aniline adsorbed on bare TiN(111), ending in Ti, coverage 1.08 per nm², intact by rev-vdW-DF2 (remark: the same calculation in r2SCAN+rVV10 missed its lab check; may include a change of the slab's magnetic state) → adsorbate binding energy Eb (more negative = stronger binding) -4.27 eV
GaMe3 adsorbed on amorphous SiO2 with 4.1 OH per nm², coverage 0.69 per nm², intact by r2SCAN+rVV10 (remark: this method missed its lab check; one small patch, and a learned potential made the glass; the surface is metastable, as it has a lower form) → adsorbate binding energy Eb (more negative = stronger binding) -0.80 eV
cyclo[CH2CH2CH2CH2CH2CH2CH2CH2] adsorbed on Si-terminated PtSi(011) (axes b < a < c) by RPBE//rev-vdW-DF2 (remark: the same calculation in rev-vdW-DF2 missed its lab check) → adsorption energy ΔE_ads (exothermic negative) 0.34 eV, formation energy w.r.t. CH4(g) + H2(g) 7.14 eV
CH3C(CH3)O* on Si/Ti-terminated Ti5Si3(0001) by RPBE//rev-vdW-DF2 (remark: the same calculation in rev-vdW-DF2 missed its lab check; its magnetic state may differ from rev-vdW-DF2's; the program warned about an electronic state) → adsorption energy ΔE_ads (exothermic negative) -1.50 eV, ΔEf (vs. CH4(g), H2O(g), H2(g)) 1.68 eV